When La5As4Bi (space group No. 139) is calculated with PBEsol, the density of states within about 0.2 eV of the Fermi level is 0.105 states/eV per atom.
When MgSr (space group Pm-3m) is calculated with PBEsol, the density of states within about 0.2 eV of the Fermi level is 0.876 states/eV per atom, the mean Fermi velocity is 4.659 10⁵ m/s, the shear modulus (Hill average) is 13.32 GPa, the Young's modulus (Hill average) is 33.02 GPa, the elastic constant C11 is 30.15 GPa and the elastic constant C12 is 16.66 GPa.
When D022 Pd3Ta is calculated with PBEsol, the density of states within about 0.2 eV of the Fermi level is 0.357 states/eV per atom and the mean Fermi velocity is 5.285 10⁵ m/s.
When BiDyBa2O6 (space group No. 225) (under 4 GPa pressure) is calculated with PBEsol (remark: doubtful: the average over energy may be far from the value at the Fermi level itself, and can even change the other way), the density of states within about 0.2 eV of the Fermi level is 0.350 states/eV per atom.